Computed values

DFT (r2SCAN) predicts that PtY4SeS2 in P2/m, #10 has a mean interband ε2 from 800 to 2500 nm of 22.
r2SCAN+SOC predicts that ZrIn2S3 in P2_1/m, #11 has a valence spin splitting of 0.00 meV, a valence spin splitting coefficient α of 0.00 eV Å, a conduction spin splitting of 0.00 meV and a conduction spin splitting coefficient α of 0.00 eV Å.
hybrid DFT (HSE06) gives TlCaVO4 in P21/m a calculated least direct gap of 5.07 eV, a calculated band gap with spin-orbit coupling of 4.74 eV and a calculated least direct gap with spin-orbit coupling of 5.03 eV.
DFT (r2SCAN) gives FeLa6Ge2S14 in P3, #143 an electron density of states mass of 3.9 m_e, an effective density of conduction states at 300 K of 1.9e+20 per cm³, a distance to the next conduction band of its spin of 0.31 eV, a distance to the conduction bottom of the other spin of 0.50 eV, a hole mass of 6.8 m_e and a hole density of states mass of 4.5 m_e.
r2SCAN+U predicts that VAmSiO5 in P-1, #2 has a distance to the next valence band of its spin of 0.02 eV.
r2SCAN+rVV10 predicts that Ag3Te2S in Cmcm has an interband ε2 (3 eV) of 4.5 and an interband ε2 (5 eV) of 8.8.
DFT (r2SCAN) gives InZnMn4C2 in P-6m2, #187 a calculated band gap of 0.00 eV.
DFT (r2SCAN) predicts that Sn2Ni7Ca3 in R-3m, #166 has a field gradient Vzz (Sn) of -13.0 ×10²¹ V/m² and a field gradient's asymmetry (Sn) of 0.00.